With HSE06-D3(BJ)//r²SCAN+rVV10, we obtain for the etch step (*Si)(*SiF)2SiF + F2(g) → (*Si)(*SiF)SiF2 + *SiF2 (F2 breaking the Si-Si chain bond) on Si(110):F (1 F per top Si) (computational cell spanning 1.25 nm² in the surface plane) (remark: not checked against measurements) an adsorption energy before reaction (negative if bound) of -0.05 eV.

Calculations on the reaction Si2H6(g) → Si2H5* + H* (dissociative adsorption) at neighbouring atoms of two dimers in one row (bare Ge and bare Ge) on 2×1-reconstructed clean Ge(001) (cell cross-section 2.56 nm² parallel to the surface) with r²SCAN+rVV10 (remark: not checked against measurements) yield an adsorption energy before reaction (negative if bound) of -0.55 eV and a reaction energy (from the separated reactants to the product) of -1.50 eV.